DFT results

r2SCAN-D4//ωB97X-D3(BJ) predicts that the gas-phase dissociative electron attachment e⁻ + Ge(O)H2 → Ge(O)H⁻ + H (remark: not checked against measurements) has a thermodynamic threshold energy at 0 K of 0.73 eV.